First-principles data

cubic Cs3AlF6, -0.5% uniaxial strain along [110] / DFT-PBEsol / strain energy: 0.047 meV/atom / uniaxial stress (+ tensile, − compressive): -0.073 GPa
ordered Sn0.5Si0.5O2 [I-4, no. 82], +1% biaxial strain in the (110) plane, other dimensions held / DFT-PBEsol / strain energy: 0.150 meV/atom / mean biaxial stress (tension positive): 0.464 GPa
ScZnAlO4 [R3m, no. 160], +1.5% biaxial strain in the (0001) plane, other dimensions held / DFT (LDA) / strain energy: 6.023 meV/atom / mean biaxial stress (tension positive): 6.363 GPa
Zr2TaNbS4Se4, two-dimensional crystal, +1.5% biaxial strain in its plane / DFT-PBEsol / strain energy: 4.485 meV/atom / average in-plane stress (tensile positive): 1.403 N/m
ordered WS0.75Se1.25 [P3m1, no. 156], -2% biaxial strain in the (0001) plane / PET-MAD-S 1.6+D3(BJ) (machine-learned potential) / strain energy: 13.25 meV/atom / mean biaxial stress (tension positive): -5.418 GPa
ordered Sn0.5Ge0.5 [Cm, no. 8], -0.5% biaxial strain in the (001) plane / PET-OMat-S (machine-learned potential) / strain energy: 0.270 meV/atom / mean biaxial stress (tension positive): -0.343 GPa
Y2ScAlO6 [P-6m2, no. 187], +0.5% biaxial strain in the (0001) plane / MACE-MPA-0 (machine-learned potential) / strain energy: 0.407 meV/atom / mean biaxial stress (tension positive): 1.000 GPa
TiSi2O6 [C222], -1.5% biaxial strain in the (001) plane / MACE-MPA-0 (machine-learned potential) / strain energy: 2.336 meV/atom / mean biaxial stress (tension positive): -1.560 GPa
TaN [P6_3/mmc, no. 194], -4.5% biaxial strain in the (0001) plane, other dimensions held / PET-OMat-S (machine-learned potential) / strain energy: 116.6 meV/atom / mean biaxial stress (tension positive): -41.43 GPa
PtNiGeSi [Pmn21], +2.25% shear strain between [100] and [010] / DFT (LDA) (remark: doubtful: it includes the strain energy of another functional's geometry) / strain energy: 1.702 meV/atom
Ag7Cd [Cmmm], +2% biaxial strain in the (010) plane, other dimensions held / PET-OMat-S (machine-learned potential) / strain energy: 7.674 meV/atom / mean biaxial stress (tension positive): 3.091 GPa
BaHfSi3O9 [P-6c2, no. 188], +1.6% biaxial strain in the (0001) plane, other dimensions held / PET-MAD-S 1.6 (machine-learned potential) / strain energy: 5.202 meV/atom / mean biaxial stress (tension positive): 3.540 GPa